Simulation summary

Calculations on KAuIn$_3$ (space group I4mm) with r²SCAN yield a reflectivity (450 nm) of 59 %, a reflectivity (550 nm) of 61 %, a reflectivity (633 nm) of 64 % and a reflectivity (650 nm) of 65 %.
Calculations on SrRh4As12 (space group Im-3) with r²SCAN yield a reflectivity (450 nm) of 52 %, a reflectivity (550 nm) of 49 %, a reflectivity (633 nm) of 46 % and a reflectivity (650 nm) of 45 %.
Calculations on Mg$_2$In$_5$Bi (space group Pbam) with r²SCAN yield a reflectivity (450 nm) of 84 %, a reflectivity (550 nm) of 84 %, a reflectivity (633 nm) of 84 % and a reflectivity (650 nm) of 84 %.
Calculations on La$_6$Ag$_3$N$_2$ (space group I4/mmm) with r²SCAN yield a reflectivity (450 nm) of 34 %, a reflectivity (550 nm) of 45 %, a reflectivity (633 nm) of 55 % and a reflectivity (650 nm) of 57 %.
Calculations on Mg$_4$InGa$_2$ (space group R$\bar{3}$m) with r²SCAN yield a reflectivity (450 nm) of 76 %, a reflectivity (550 nm) of 80 %, a reflectivity (633 nm) of 78 % and a reflectivity (650 nm) of 78 %.
Calculations on SrPd$_2$Zn$_5$ (space group Immm) with r²SCAN yield a reflectivity (450 nm) of 71 %, a reflectivity (550 nm) of 82 %, a reflectivity (633 nm) of 83 % and a reflectivity (650 nm) of 83 %.
Calculations on SrNi2Ge2 (space group I4/mmm) with r²SCAN yield a reflectivity (450 nm) of 46 %, a reflectivity (550 nm) of 43 %, a reflectivity (633 nm) of 37 % and a reflectivity (650 nm) of 37 %.
With r²SCAN, we obtain for SrRhSn (space group C2/m) a reflectivity (450 nm) of 45 %, a reflectivity (550 nm) of 53 %, a reflectivity (633 nm) of 58 % and a reflectivity (650 nm) of 58 %.